Calculated properties

We ran DFT (r2SCAN) on tetragonal ZnAu<sub>2</sub>Sc<sub>3</sub> (P4/mmm) and found that its electric field gradient V<sub>zz</sub> at Au is -4.56 ×10²¹ V/m², its η of the EFG at Au is 0.00, its magnitude of e²qQ/h at the Au site is 60.3 MHz and its max. NQR freq. (Au) is 30.1 MHz.